Relaxed structures from a DFT study of a Ge vacancy near the interface of HfO2 on Ge(001)

They can include metastable forms and reference structures, such as a clean host or a free molecule. Learned potentials proposed many of the starting structures, and made any amorphous part.

A periodic cell (Ge87H4Hf37O86, charge +3, net moment 1 μB), relaxed in r2SCAN:
214
Lattice="11.3521 0 0 0 11.3521 0 -0.0988 -0.4446 27.7928" pbc="T T T"
Ge 0.362 2.462 0.499
Ge 8.183 5.527 0.533
Ge 5.901 7.945 0.515
Ge 11.133 8.769 0.456
Ge 2.665 0.103 0.608
Ge 5.142 3.23 0.626
Ge 3.325 4.994 0.643
Ge 8.828 11.262 0.699
Ge 9.866 7.022 1.676
Ge 7.115 9.782 1.72
Ge 4.238 1.391 1.932
Ge 1.492 4.097 1.948
Ge 4.229 6.886 1.933
Ge 6.961 4.079 2.018
Ge 1.329 9.919 1.965
Ge 10.124 1.376 2.078
Ge 11.327 5.608 3.154
Ge 2.816 8.423 3.242
Ge 8.523 8.408 3.243
Ge 5.702 11.225 3.184
Ge 8.528 2.739 3.336
Ge 2.815 2.683 3.445
Ge 5.676 5.589 3.439
Ge 0.052 11.261 3.527
Ge 1.407 6.978 4.644
Ge 7.117 1.253 4.68
Ge 9.95 4.215 4.684
Ge 7.123 7.037 4.748
Ge 4.285 9.838 4.658
Ge 4.262 4.129 4.788
Ge 9.918 9.787 4.758
Ge 1.464 1.318 4.905
Ge 5.715 2.686 6.129
Ge 2.833 5.584 6.111
Ge 8.547 5.609 6.132
Ge 0.031 8.374 6.122
Ge 5.687 8.444 6.136
Ge 8.513 11.233 6.145
Ge -0.001 2.803 6.173
Ge 2.929 11.227 6.186
Ge 9.945 1.318 7.543
Ge 7.123 4.153 7.514
Ge 4.24 7.011 7.531
Ge 1.478 9.792 7.523
Ge 4.334 1.307 7.605
Ge 1.467 4.193 7.568
Ge 9.977 6.974 7.564
Ge 7.117 9.845 7.567
Ge 5.654 5.549 8.919
Ge 0.04 11.196 8.918
Ge 5.74 -0.122 9.022
Ge 2.868 2.747 8.977
Ge 8.53 2.76 8.97
Ge 0.117 5.659 9.001
Ge 2.824 8.385 9.014
Ge 8.621 8.461 8.96
Ge 1.476 1.238 10.318
Ge 10.173 4.087 10.336
Ge 7.123 7.038 10.267
Ge 7.187 1.303 10.39
Ge 4.214 4.23 10.414
Ge 10.166 9.701 10.431
Ge 4.303 9.789 10.38
Ge 1.276 7.21 10.534
Ge 8.427 5.338 11.386
Ge 2.849 -0.171 11.762
Ge 8.74 -0.097 11.797
Ge 0.113 2.584 11.816
Ge 5.629 2.689 11.765
Ge 5.702 8.341 11.791
Ge 2.735 5.681 11.921
Ge 7.276 4.012 13.003
Ge 7.184 9.883 13.019
Ge 4.209 1.299 13.191
Ge 1.4 4.093 13.26
Ge 4.28 6.977 13.321
Ge 1.492 9.835 13.306
Ge 10.067 1.244 13.381
Ge 6.143 5.717 14.248
Ge 5.669 -0.173 14.422
Ge 9.009 3.156 14.491
Ge 10.873 4.714 14.644
Ge 2.664 2.503 14.689
O 7.042 7.26 14.66
Ge 8.403 8.539 14.651
Ge 3.274 8.806 14.659
Ge 0.311 0.03 14.881
O 4.533 10.037 15.241
Ge 10.234 6.948 15.26
O 1.514 1.302 15.482
H 6.451 0.519 15.559
O 0.388 7.526 15.928
O 6.278 5.257 15.965
O 8.375 3.077 16.142
H 0.01 4.351 16.056
O 3.429 2.866 16.213
O 10.933 10.605 16.241
O 2.792 8.544 16.319
O 7.819 9.017 16.282
O 3.104 5.697 16.423
O 9.016 6.378 16.519
Hf 6.694 7.22 16.823
O 5.118 8.129 17.178
Hf 1.84 6.981 17.316
O 4.368 0.619 17.372
Hf 7.278 4.062 17.479
Hf 4.124 9.9 17.517
O 2.179 10.726 17.471
O 8.208 0.511 17.614
O 5.618 3.009 17.607
Hf 2.404 1.375 17.717
Hf 3.855 4.395 17.687
O 0.181 5.913 18.012
Hf 6.252 1.09 18.055
O 2.044 3.387 18.149
O 0.322 1.105 18.167
O 10.102 8.665 18.15
Hf 8.244 9.86 18.201
Hf 0.351 10.115 18.161
O 6.155 10.35 18.187
O 5.716 5.63 18.311
Hf 9.742 6.745 18.409
O 7.685 7.739 18.586
Hf 9.772 1.516 18.698
O 8.219 5.287 18.782
O 1.612 8.44 18.814
O 2.683 5.733 18.928
O 7.932 2.704 18.987
O 10.386 3.509 18.99
O 9.869 10.822 19.168
Hf 0.797 4.396 19.306
O 3.954 9.884 19.535
O 2.808 1.233 19.769
O 5.702 0.977 19.928
O 4.165 3.821 19.915
Hf 6.613 6.468 19.886
O 0.911 10.599 20.048
O 7.692 10.17 20.176
O 10.048 6.108 20.314
Hf 8.952 4.089 20.454
O 5.891 8.188 20.505
Hf 5.707 10.273 20.647
Hf 2.393 9.203 20.705
O 10.104 1.438 20.766
O 1.207 3.029 20.808
Hf 4.348 2.115 20.915
Hf 3.278 5.498 20.885
O 1.115 5.553 21.055
Hf 1.129 0.998 21.152
O 7.676 5.453 21.23
Hf 9.406 10.553 21.22
O 3.279 7.427 21.298
O 5.242 5.818 21.488
O 10.327 3.964 21.939
O 9.456 8.622 21.913
O 7.948 3.1 22.041
Hf 10.901 6.821 22.003
O 0.844 8.364 22.023
O 4.158 9.615 22.026
O 2.029 10.786 22.166
O 5.367 0.408 22.326
O 10.94 -0.279 22.445
O 2.997 1.726 22.374
Hf 5.079 7.809 22.408
O 8.294 0.325 22.473
O 5.194 3.154 22.596
Hf 0.892 4.002 22.63
O 2.923 4.479 22.589
Hf 6.648 4.546 22.748
O 6.696 9.312 22.713
Hf 9.558 2.008 22.82
O 0.37 2.002 23.182
O 6.696 6.777 23.328
Hf 3.626 -0.094 23.401
O 9.424 6.448 23.352
Hf 0.647 9.753 23.517
O 0.564 5.83 23.564
Hf 8.293 8.214 23.644
Hf 6.722 -0.151 23.854
Hf 3.708 3.307 24.02
O 4.548 7.513 24.334
O 2.509 9.764 24.32
O 9.537 3.438 24.451
O 10.355 8.952 24.464
O 7.293 4.694 24.641
O 9.642 0.995 24.686
O 1.655 3.695 24.654
O 5 10.504 24.724
O 4.756 4.757 24.845
O 2.967 1.432 24.868
O 7.027 1.594 24.882
O 8.028 9.946 24.852
Hf 9.25 5.426 25.085
O 0.411 -0.268 25.181
Hf 0.96 1.682 25.176
Hf 6.03 6.336 25.282
Hf 1.341 5.723 25.504
O 8.043 7.084 25.462
Hf 9.801 10.537 25.606
Hf 3.631 8.815 25.662
O 2.143 7.49 25.794
Hf 8.569 2.291 25.852
O 10.89 5.748 26.195
O 10.993 2.36 26.663
O 5.231 7.81 26.677
O 8.59 4.14 26.913
O 2.506 4.845 26.895
O 8.621 0.482 27.021
H 5.507 2.379 27.01
H 0.397 7.988 26.955
O 3.339 9.975 27.259
O 1.534 0.922 27.562
O 6.714 6.056 27.609
O 9.911 9.681 27.589

A periodic cell (Ge87H4Hf37O86, charge +2, net moment 2 μB), relaxed in r2SCAN:
214
Lattice="11.3521 0 0 0 11.3521 0 -0.0988 -0.4446 27.7928" pbc="T T T"
Ge 0.357 2.459 0.497
Ge 8.177 5.523 0.529
Ge 5.895 7.939 0.513
Ge 11.127 8.764 0.458
Ge 2.66 0.101 0.602
Ge 5.139 3.229 0.626
Ge 3.321 4.991 0.647
Ge 8.824 11.257 0.7
Ge 9.859 7.014 1.674
Ge 7.112 9.773 1.72
Ge 4.236 1.386 1.926
Ge 1.488 4.091 1.95
Ge 4.227 6.882 1.937
Ge 6.958 4.078 2.02
Ge 1.327 9.916 1.963
Ge 10.121 1.372 2.079
Ge 11.322 5.602 3.156
Ge 2.812 8.42 3.247
Ge 8.519 8.397 3.243
Ge 5.699 11.22 3.183
Ge 8.524 2.736 3.339
Ge 2.815 2.675 3.445
Ge 5.673 5.585 3.446
Ge 0.049 11.253 3.529
Ge 1.4 6.972 4.648
Ge 7.113 1.247 4.683
Ge 9.947 4.209 4.691
Ge 4.283 9.833 4.66
Ge 4.257 4.124 4.794
Ge 7.122 7.03 4.757
Ge 9.913 9.774 4.756
Ge 1.464 1.312 4.905
Ge 5.717 2.686 6.135
Ge 2.826 5.581 6.117
Ge 8.545 5.6 6.145
Ge 0.022 8.364 6.128
Ge 5.682 8.438 6.142
Ge 8.513 11.22 6.139
Ge -0.004 2.79 6.176
Ge 2.929 11.223 6.189
Ge 9.931 1.307 7.539
Ge 7.126 4.141 7.532
Ge 4.244 6.995 7.538
Ge 1.477 9.783 7.523
Ge 4.334 1.305 7.609
Ge 1.457 4.19 7.575
Ge 9.973 6.968 7.581
Ge 7.117 9.839 7.571
Ge 5.677 5.565 8.939
Ge 0.038 11.192 8.912
Ge 5.742 -0.123 9.026
Ge 2.869 2.75 8.981
Ge 8.558 2.751 8.971
Ge 0.09 5.626 9.02
Ge 2.822 8.374 9.012
Ge 8.596 8.444 8.975
Ge 1.462 1.248 10.315
Ge 7.148 6.991 10.306
Ge 7.193 1.306 10.385
Ge 10.078 4.112 10.361
Ge 4.227 4.229 10.412
Ge 10.161 9.697 10.421
Ge 4.295 9.788 10.379
Ge 1.267 7.196 10.522
Ge 8.645 5.598 11.634
Ge 2.854 -0.15 11.757
Ge 8.742 -0.101 11.797
Ge 0.085 2.612 11.786
Ge 5.676 2.722 11.777
Ge 5.706 8.332 11.767
Ge 2.734 5.681 11.919
Ge 7.32 4.074 12.959
Ge 7.182 9.87 13.01
Ge 4.234 1.313 13.175
Ge 1.39 4.086 13.248
Ge 4.285 6.978 13.314
Ge 1.496 9.851 13.294
Ge 10.065 1.26 13.371
Ge 6.136 5.695 14.25
Ge 5.671 -0.18 14.413
Ge 8.98 3.16 14.485
Ge 8.396 8.514 14.637
Ge 3.269 8.804 14.643
Ge 2.67 2.502 14.671
Ge 10.875 4.682 14.66
O 7.022 7.254 14.673
Ge 0.303 0.037 14.865
O 4.531 10.034 15.239
Ge 10.227 6.918 15.252
O 1.524 1.296 15.479
H 6.446 0.507 15.561
O 0.367 7.521 15.941
O 6.263 5.255 15.982
H 0.021 4.304 16.067
O 3.421 2.869 16.208
O 8.376 3.066 16.156
O 10.937 10.611 16.236
O 2.783 8.544 16.308
O 7.821 9.006 16.279
O 3.095 5.696 16.421
O 9.003 6.361 16.524
Hf 6.685 7.22 16.819
O 5.106 8.121 17.189
Hf 1.832 6.983 17.305
O 4.361 0.617 17.363
Hf 7.276 4.061 17.471
Hf 4.115 9.895 17.501
O 2.174 10.724 17.472
O 8.2 0.508 17.609
O 5.617 3.006 17.608
Hf 2.397 1.376 17.691
Hf 3.853 4.395 17.679
Hf 6.244 1.086 18.04
O 0.177 5.911 18.018
O 2.045 3.382 18.15
Hf 0.342 10.115 18.148
O 0.317 1.107 18.164
O 10.096 8.663 18.154
Hf 8.238 9.855 18.191
O 6.148 10.345 18.183
O 5.699 5.628 18.326
Hf 9.736 6.742 18.402
O 7.68 7.737 18.585
Hf 9.764 1.517 18.688
O 8.211 5.284 18.785
O 1.606 8.438 18.81
O 2.677 5.729 18.926
O 7.932 2.702 18.994
O 10.384 3.508 18.989
O 9.862 10.825 19.157
Hf 0.796 4.394 19.301
O 3.947 9.881 19.526
O 2.801 1.229 19.763
O 5.696 0.974 19.916
O 4.159 3.817 19.915
Hf 6.611 6.465 19.882
O 0.899 10.594 20.042
O 7.688 10.167 20.171
O 10.039 6.107 20.312
Hf 8.946 4.084 20.45
O 5.886 8.185 20.502
Hf 5.7 10.27 20.631
Hf 2.386 9.199 20.692
O 10.103 1.433 20.761
O 1.202 3.026 20.806
Hf 4.34 2.109 20.903
Hf 3.275 5.496 20.88
Hf 1.126 0.994 21.137
O 1.11 5.549 21.052
O 7.67 5.447 21.23
Hf 9.403 10.551 21.21
O 3.274 7.425 21.294
O 5.237 5.816 21.49
O 10.323 3.958 21.938
O 9.451 8.62 21.909
O 7.944 3.095 22.041
Hf 10.897 6.815 21.998
O 0.838 8.36 22.018
O 4.155 9.613 22.017
O 2.023 10.783 22.157
O 5.365 0.404 22.317
O 10.932 -0.283 22.444
O 2.994 1.721 22.369
Hf 5.076 7.808 22.403
O 8.291 0.321 22.465
O 5.19 3.148 22.59
Hf 0.888 3.996 22.628
O 2.919 4.475 22.584
Hf 6.642 4.542 22.744
O 6.693 9.306 22.712
Hf 9.557 2.003 22.817
O 0.367 1.999 23.184
O 9.421 6.443 23.35
O 6.692 6.775 23.325
Hf 3.623 -0.099 23.39
Hf 0.642 9.75 23.51
O 0.561 5.823 23.56
Hf 8.29 8.211 23.64
Hf 6.719 -0.155 23.846
Hf 3.705 3.302 24.013
O 4.544 7.51 24.329
O 2.505 9.762 24.311
O 9.529 3.432 24.447
O 10.352 8.948 24.461
O 7.286 4.691 24.637
O 9.635 0.988 24.681
O 1.654 3.69 24.654
O 4.997 10.501 24.715
O 4.749 4.754 24.839
O 8.025 9.942 24.847
O 2.968 1.427 24.863
O 7.021 1.589 24.877
Hf 9.243 5.419 25.083
O 0.407 -0.272 25.176
Hf 0.962 1.676 25.18
Hf 6.025 6.333 25.28
Hf 1.338 5.717 25.502
O 8.039 7.08 25.459
Hf 9.797 10.532 25.605
Hf 3.625 8.812 25.656
Hf 8.564 2.283 25.85
O 2.137 7.487 25.78
O 10.885 5.74 26.188
O 10.988 2.356 26.658
O 5.222 7.806 26.673
O 8.583 4.134 26.906
O 2.5 4.852 26.899
O 8.616 0.476 27.017
H 5.507 2.388 27.008
H 0.384 7.982 26.953
O 3.328 9.977 27.244
O 1.531 0.922 27.55
O 6.704 6.048 27.597
O 9.908 9.678 27.585

A periodic cell (Ge87H4Hf37O86, charge -2), relaxed in r2SCAN:
214
Lattice="11.3521 0 0 0 11.3521 0 -0.0988 -0.4446 27.7928" pbc="T T T"
Ge 0.369 2.43 0.52
Ge 8.172 5.507 0.533
Ge 5.877 7.916 0.49
Ge 11.128 8.723 0.517
Ge 2.663 0.032 0.617
Ge 3.301 4.976 0.648
Ge 5.119 3.206 0.654
Ge 8.815 11.256 0.739
Ge 9.83 6.987 1.717
Ge 7.09 9.748 1.729
Ge 4.218 1.346 1.945
Ge 4.216 6.861 1.944
Ge 1.477 4.07 1.97
Ge 6.948 4.063 2.039
Ge 1.334 9.87 2.009
Ge 10.115 1.368 2.115
Ge 11.294 5.567 3.193
Ge 5.676 11.187 3.217
Ge 2.799 8.372 3.301
Ge 8.484 8.377 3.277
Ge 8.499 2.712 3.384
Ge 2.793 2.643 3.468
Ge 5.647 5.562 3.471
Ge 0.028 11.22 3.556
Ge 7.08 1.216 4.726
Ge 9.916 4.188 4.743
Ge 1.361 6.935 4.697
Ge 4.259 9.805 4.712
Ge 4.219 4.102 4.827
Ge 7.085 7.011 4.799
Ge 9.872 9.758 4.796
Ge 1.433 1.285 4.935
Ge 5.68 2.667 6.17
Ge 11.308 2.744 6.218
Ge 2.776 5.538 6.173
Ge 8.506 5.586 6.198
Ge 11.321 8.335 6.168
Ge 5.649 8.413 6.205
Ge 2.88 11.191 6.238
Ge 8.462 11.19 6.201
Ge 4.293 1.283 7.649
Ge 9.879 1.284 7.6
Ge 1.389 4.149 7.64
Ge 7.079 4.117 7.584
Ge 4.189 6.97 7.585
Ge 9.916 6.963 7.65
Ge 1.405 9.762 7.573
Ge 7.082 9.796 7.667
Ge 2.835 2.715 9.039
Ge 8.514 2.742 9.035
Ge 5.643 5.561 8.986
Ge 2.727 8.317 9.044
Ge 11.283 11.14 8.976
Ge 5.668 -0.141 9.092
Ge 0.007 5.575 9.071
Ge 8.559 8.43 9.099
Ge 1.384 1.218 10.336
Ge 7.136 6.892 10.414
Ge 4.157 9.772 10.418
Ge 7.123 1.303 10.456
Ge 4.204 4.21 10.466
Ge 9.9 4.182 10.471
Ge 1.116 7.193 10.568
Ge 10.178 9.637 10.618
Ge 0.026 2.667 11.739
Ge 5.643 8.336 11.734
Ge 8.677 -0.072 11.881
Ge 5.664 2.734 11.87
Ge 2.66 5.677 11.864
Ge 2.66 11.123 11.853
Ge 8.753 5.807 11.971
Ge 7.1 9.836 13.049
Ge 4.12 1.276 13.126
Ge 7.283 4.133 13.104
Ge 1.319 4.121 13.219
Ge 4.151 7.039 13.25
Ge 10.09 1.36 13.386
Ge 1.095 9.771 13.457
Ge 5.872 5.674 14.294
Ge 5.545 -0.207 14.39
Ge 2.703 2.616 14.613
Ge 9.099 3.276 14.556
Ge 10.863 4.987 14.596
Ge 10.829 7.511 14.623
Ge 8.292 8.363 14.616
Ge 3.087 8.845 14.615
O 6.845 7.181 14.725
Ge 0.35 0.307 15.022
O 4.41 10.012 15.271
H 6.29 0.512 15.534
O 1.603 1.542 15.664
O 3.786 3.176 15.843
H 0.055 4.615 15.992
O 5.77 5.304 16.058
O 2.942 5.746 16.284
O 2.637 8.514 16.294
O 7.721 8.923 16.266
O 8.851 2.953 16.357
O -0.006 7.478 16.373
O 10.769 0.135 16.564
O 8.435 5.941 16.662
Hf 6.581 7.171 16.859
O 8.003 0.442 17.282
O 4.309 0.642 17.385
Hf 4.045 4.5 17.36
Hf 1.817 6.955 17.382
O 4.943 8.036 17.357
O 5.845 3.078 17.477
Hf 7.571 4.202 17.458
Hf 4.041 9.825 17.487
O 2.064 10.698 17.469
Hf 2.434 1.309 17.873
Hf 6.224 1.167 17.953
Hf 9.765 1.55 17.966
O 2.242 3.342 17.966
O 10.003 8.884 18.005
O 0.232 5.791 18.12
Hf 9.807 6.831 18.052
Hf 8.148 9.891 18.115
O 6.056 10.312 18.24
Hf 0.239 10.195 18.256
O 6.018 5.617 18.411
O 7.755 7.721 18.531
O 0.505 1.048 18.728
O 8.067 2.539 18.848
O 10.529 3.316 18.83
O 2.879 5.715 18.797
O 1.581 8.462 18.868
O 9.68 -0.233 18.983
O 8.557 5.131 18.968
Hf 0.93 4.24 19.189
O 3.875 9.846 19.516
O 5.759 0.993 19.868
O 2.859 1.119 19.869
O 4.249 3.732 19.878
Hf 6.952 6.448 19.949
O 10.084 6.916 20.034
O 7.727 10.15 20.152
O 0.366 10.32 20.243
Hf 9.077 3.701 20.415
O 6.035 8.16 20.515
Hf 5.696 10.238 20.495
Hf 2.357 9.073 20.729
O 1.266 2.972 20.772
Hf 3.43 5.442 20.756
O 10.148 1.6 20.928
Hf 4.427 2.081 20.926
O 1.284 5.53 20.872
Hf 0.924 0.977 20.952
Hf 9.508 10.533 21.077
O 7.883 5.238 21.248
O 3.371 7.383 21.238
O 5.395 5.781 21.427
O 10.501 4.479 21.607
Hf 10.871 6.736 21.797
O 9.498 8.728 21.992
O 4.19 9.571 21.982
O 1.984 10.799 22.014
O 8.1 2.971 22.123
O 0.888 8.263 22.072
O 5.416 0.337 22.255
Hf 5.166 7.763 22.36
O 10.872 -0.193 22.539
O 8.332 0.167 22.476
O 3.148 1.736 22.46
Hf 0.971 4.047 22.538
O 3.004 4.436 22.492
O 5.307 3.124 22.577
Hf 6.763 4.491 22.736
O 6.726 9.22 22.833
Hf 9.571 1.756 22.903
O 0.361 2.088 23.151
Hf 3.622 -0.139 23.286
O 9.489 6.46 23.316
O 6.764 6.702 23.308
O 0.656 5.808 23.506
Hf 0.613 9.735 23.457
Hf 8.375 8.225 23.676
Hf 6.738 -0.232 23.817
Hf 3.731 3.244 23.969
O 2.503 9.717 24.204
O 4.6 7.498 24.294
O 9.609 3.403 24.435
O 10.401 8.924 24.53
O 1.733 3.696 24.599
O 7.354 4.642 24.655
O 4.973 10.511 24.685
O 9.78 0.964 24.809
O 7.171 1.533 24.812
O 4.795 4.721 24.817
O 2.931 1.399 24.876
O 8.091 9.958 24.903
Hf 9.308 5.408 25.023
Hf 0.94 1.675 25.116
O 0.481 -0.316 25.181
Hf 6.057 6.292 25.248
Hf 1.386 5.705 25.435
O 8.093 7.043 25.46
Hf 3.642 8.814 25.589
O 2.181 7.476 25.746
Hf 9.873 10.49 25.68
Hf 8.635 2.295 25.863
O 10.937 5.721 26.137
O 5.23 7.787 26.641
O 11.046 2.367 26.676
O 8.627 4.116 26.933
O 2.509 4.846 26.891
H 5.496 2.369 27.034
H 0.357 7.927 26.999
O 8.643 0.48 27.061
O 3.312 9.943 27.21
O 1.503 0.841 27.619
O 6.698 6.021 27.583
O 9.925 9.662 27.652

A periodic cell (Ge87H4Hf37O86, charge -4), relaxed in r2SCAN:
214
Lattice="11.3521 0 0 0 11.3521 0 -0.0988 -0.4446 27.7928" pbc="T T T"
Ge 0.424 2.478 0.495
Ge 8.182 5.533 0.529
Ge 5.884 7.945 0.482
Ge 11.091 8.802 0.493
Ge 2.704 0.056 0.599
Ge 8.766 0.004 0.737
Ge 5.145 3.246 0.683
Ge 3.331 5.017 0.689
Ge 9.838 7.032 1.702
Ge 7.092 9.786 1.737
Ge 4.24 1.372 1.955
Ge 1.5 4.098 1.991
Ge 4.242 6.905 1.971
Ge 1.332 9.917 1.981
Ge 10.137 1.429 2.09
Ge 6.97 4.11 2.064
Ge 11.309 5.612 3.196
Ge 5.685 11.216 3.241
Ge 2.794 8.418 3.295
Ge 8.5 8.415 3.279
Ge 8.531 2.763 3.396
Ge 2.814 2.667 3.488
Ge 5.673 5.607 3.501
Ge 0.033 11.267 3.541
Ge 7.11 1.252 4.732
Ge 1.378 6.975 4.711
Ge 4.247 9.837 4.721
Ge 4.239 4.137 4.845
Ge 9.941 4.24 4.764
Ge 7.113 7.057 4.823
Ge 9.891 9.798 4.801
Ge 1.436 1.313 4.95
Ge 5.704 2.698 6.183
Ge 11.328 2.791 6.239
Ge 2.798 5.578 6.192
Ge 8.541 5.639 6.236
Ge -0.017 8.375 6.188
Ge 5.652 8.452 6.201
Ge 8.484 11.231 6.217
Ge 2.866 11.206 6.267
Ge 4.294 1.31 7.65
Ge 9.915 1.315 7.624
Ge 7.107 4.15 7.602
Ge 4.21 7.019 7.606
Ge 1.404 9.774 7.637
Ge 1.395 4.21 7.669
Ge 9.945 7.021 7.707
Ge 7.08 9.828 7.66
Ge 2.849 2.749 9.035
Ge 5.665 5.587 8.995
Ge 11.263 11.153 9.032
Ge 5.675 -0.109 9.089
Ge 8.541 2.776 9.053
Ge 0.071 5.659 9.137
Ge 2.73 8.301 9.098
Ge 8.564 8.516 9.112
Ge 1.412 1.242 10.344
Ge 7.16 6.937 10.404
Ge 4.178 9.803 10.422
Ge 7.117 1.343 10.464
Ge 4.251 4.196 10.482
Ge 9.94 4.226 10.489
Ge 1.168 7.235 10.745
Ge 10.157 9.655 10.712
Ge 5.643 8.336 11.742
Ge 8.616 -0.069 11.81
Ge 0.037 2.667 11.766
Ge 2.705 5.607 11.821
Ge 2.705 -0.179 11.872
Ge 5.725 2.777 11.869
Ge 8.804 5.892 11.969
Ge 4.193 1.302 13.131
Ge 7.327 4.194 13.095
Ge 7.131 9.799 13.065
Ge 4.146 7.003 13.237
Ge 10.029 1.327 13.347
Ge 1.342 4.12 13.258
Ge 1.079 9.683 13.287
Ge 5.866 5.663 14.292
Ge 5.555 11.099 14.388
Ge 9.114 3.249 14.53
Ge 2.688 2.555 14.63
Ge 10.864 4.957 14.644
Ge 10.857 7.473 14.619
Ge 8.316 8.302 14.64
Ge 3.055 8.83 14.566
O 6.812 7.172 14.759
Ge 0.272 0.187 14.925
O 4.389 9.985 15.268
H 6.276 0.468 15.553
O 1.528 1.438 15.58
H 0.042 4.516 16.03
O 3.561 2.884 16.137
O 5.736 5.25 16.063
O 2.916 5.623 16.302
O 2.624 8.459 16.26
O 7.699 8.892 16.286
O 8.834 2.913 16.35
O -0.025 7.427 16.423
O 10.734 0.063 16.521
O 8.418 5.908 16.675
Hf 6.56 7.137 16.865
O 7.998 0.399 17.255
O 4.326 0.572 17.363
Hf 7.562 4.168 17.447
Hf 4.022 4.452 17.447
Hf 1.82 6.913 17.364
O 4.918 7.992 17.375
O 2.076 10.7 17.431
O 5.832 3.038 17.464
Hf 4.012 9.785 17.468
Hf 2.468 1.364 17.645
Hf 6.224 1.123 17.917
Hf 9.748 1.517 17.903
Hf 9.815 6.811 18.035
O 9.999 8.862 18.014
O 2.167 3.356 18.1
Hf 8.148 9.855 18.106
O 0.24 5.775 18.169
Hf 0.245 10.181 18.196
O 6.056 10.266 18.25
O 6.019 5.577 18.424
O 7.761 7.683 18.537
O 0.519 1.027 18.64
O 8.051 2.494 18.834
O 10.496 3.265 18.827
O 2.934 5.763 18.806
O 1.6 8.443 18.841
O 9.678 -0.238 18.958
O 8.553 5.087 18.972
Hf 0.842 4.219 19.263
O 3.866 9.829 19.513
O 5.755 0.971 19.837
O 2.863 1.141 19.755
O 4.26 3.734 19.811
Hf 6.968 6.411 19.946
O 10.077 6.898 20.044
O 7.736 10.128 20.149
O 0.354 10.287 20.195
Hf 9.06 3.643 20.408
O 6.038 8.127 20.504
Hf 5.699 10.205 20.468
Hf 3.441 5.435 20.747
Hf 2.354 9.039 20.708
Hf 0.991 0.935 20.763
Hf 4.409 2.065 20.846
O 1.263 2.931 20.824
O 10.174 1.571 20.908
O 1.296 5.528 20.903
Hf 9.509 10.565 21.058
O 7.888 5.2 21.259
O 3.372 7.359 21.258
O 5.404 5.759 21.432
O 10.529 4.427 21.567
Hf 10.894 6.708 21.787
O 1.996 10.787 21.938
O 9.52 8.762 22.008
O 4.189 9.533 21.978
O 8.123 2.938 22.141
O 0.884 8.26 22.09
O 5.425 0.298 22.211
O 3.175 1.71 22.422
Hf 5.185 7.737 22.356
O 10.878 -0.159 22.537
O 8.331 0.176 22.459
O 5.339 3.108 22.487
O 3.027 4.389 22.461
Hf 1.005 4.011 22.578
Hf 6.776 4.465 22.75
O 6.738 9.188 22.812
Hf 9.647 1.759 22.902
Hf 3.624 -0.163 23.229
O 0.351 2.143 23.326
O 9.511 6.458 23.309
O 6.786 6.667 23.32
Hf 0.572 9.762 23.448
O 0.646 5.757 23.529
Hf 8.395 8.227 23.667
Hf 6.734 -0.236 23.778
Hf 3.816 3.207 23.925
O 2.448 9.791 24.227
O 4.613 7.486 24.29
O 9.558 3.402 24.424
O 1.867 3.713 24.629
O 10.379 8.974 24.55
O 4.963 10.445 24.629
O 7.378 4.581 24.702
O 4.865 4.71 24.739
O 9.494 0.967 24.785
O 6.882 1.567 24.797
O 3.074 1.397 24.865
O 8.037 9.935 24.91
Hf 9.35 5.396 25.025
O 0.381 -0.203 25.158
Hf 1.101 1.703 25.201
Hf 6.081 6.29 25.257
Hf 1.427 5.708 25.451
O 8.115 7.016 25.453
Hf 3.66 8.842 25.552
O 2.185 7.499 25.687
Hf 9.8 10.559 25.676
Hf 8.381 2.369 25.754
O 10.968 5.721 26.145
O 11.182 2.452 26.644
O 5.229 7.796 26.627
O 8.635 4.117 26.946
O 2.563 4.926 26.925
H 0.283 8.008 26.953
O 8.54 0.573 27.055
H 5.522 2.427 27.055
O 3.343 9.954 27.19
O 1.585 0.894 27.571
O 6.695 6.037 27.57
O 9.88 9.754 27.645
